DFT results

compound, case, functional, remark, "film–electrode spacing, measured from the outermost cations to the first electrode plane [Å]", intralayer buckling of the electrode's 1st layer [Å], areal Bader charge density of the nearer half of the electrode [e/nm²], mean Bader charge on the outermost oxygen atoms of the film [e], max. height of film O above the film's terminating cation layer [Å]
short-circuited Mo(110)/Hf0.5Zr0.5O2(001)/Mo(110) capacitor with a polar Pca2_1 film, "8 cation planes thick, ordered alloy, bcc Mo strained to fit the film, abrupt single-domain model, polarization counted from cubic fluorite, with Al in place of the metal of the electrode's first plane at its top interface, polarized away from the top interface, at the interface that the polarization points away from", r2SCAN+rVV10, not checked against measurements; an electrode reconstructed, 2.76, 0.37, 5.81, -1.56, 2.03
short-circuited TiN(111)/HfO2(001)/TiN(111) capacitor with a polar Pca2_1 film and Ti-terminated electrodes, "8 cation planes thick, rock-salt TiN strained to fit the film, abrupt single-domain model, polarization counted from cubic fluorite, with 1/2 O added and 1/2 H added for each outermost cation at its top interface, polarized toward the top interface, at the interface that the polarization points away from", r2SCAN+rVV10, not checked against measurements, 2.77, 0.16, 6.30, -1.40, 1.67